Simulation summary

Within r²SCAN, Ca2GaZr2N5 [P3m1] is found to have a heat of formation of -1.49 eV/atom.